DFT results

Within r2SCAN, RuCoP [#129] is found to have a formation energy of -0.35 eV per atom.

Within r2SCAN, Ba3In3Ge20 [P42/mmc] is found to have a formation energy of -0.20 eV per atom.

LiGeBr3 [R3c] was studied in r2SCAN+rVV10, where its formation energy equals -1.02 eV per atom.

Within r2SCAN+rVV10, HgRb$_{2}$S$_{2}$ [#205] is found to have a formation energy of -0.92 eV per atom.

Be$_{3}$SiO$_{5}$ [#4] was studied in r2SCAN, where its shear modulus equals 100 GPa and its Young's modulus equals 240 GPa.

Within HSEsol, Zn2P2S6 [C2/m] is found to have a net magnetic moment of 0.00 μB per atom.

Within r2SCAN, Nb$_{2}$Be$_{2}$MgS$_{6}$ [#6] is found to have a density of 3.77 g/cm³, an energy above competing phases of 33 meV/atom and a cohesive energy of 4.96 eV/atom.

Within PBE, Hg$_{3}$Nd [#221] is found to have a formation energy of -0.37 eV per atom.